DFT results

- BiSbTe2O7 [C2, No. 5]: PBEsol V/N 15.8 Å3/atom
- scandium silicide Sc2Si3 [Fdd2, No. 43]: PBEsol V/N 16.1 Å3/atom
- Hf2CSe MAX phase: r²SCAN V/N 15.9 Å3/atom
- intermetallic Fe3Co5 [P3m1, No. 156]: PET-OMat-S (machine-learned potential) V/N 10.7 Å3/atom